Calculated properties

With DFT-PBE, we obtain for Li2PbWO6 (P4/m) (remark: doubtful: the gap is so narrow that the bands may be inverted) a hole effective mass (harmonic mean over directions) of 1.847 m_e.